Relaxed structures from a DFT study of the gas-phase protolysis MoHCp(CO)3 + N2H4 → Mo(NH2NH)Cp(CO)3 + H2

They can include metastable forms and fragments. Learned potentials proposed many of the starting structures.

A free molecule (8 C, 8 H, 1 Mo, 2 N and 3 O atoms, singlet), relaxed in ωB97X-D3(BJ):
22
pbc="F F F"
Mo 0.021 0.469 -0.304
C 1.73 -0.031 1.238
H 2.743 -0.28 0.925
C 1.218 1.283 1.483
H 1.782 2.212 1.418
C -0.145 1.149 1.889
H -0.811 1.962 2.178
C -0.474 -0.241 1.891
H -1.436 -0.681 2.147
C 0.69 -0.953 1.51
H 0.742 -2.028 1.354
C -0.385 2.379 -0.75
O -0.599 3.47 -1.033
C -1.803 0.317 -1.138
O -2.832 0.172 -1.617
C 1.247 0.758 -1.843
O 1.997 0.916 -2.695
N -0.057 -1.453 -1.202
H 0.212 -1.561 -2.172
N -1.158 -2.299 -0.881
H -1.865 -2.31 -1.614
H -0.814 -3.25 -0.783
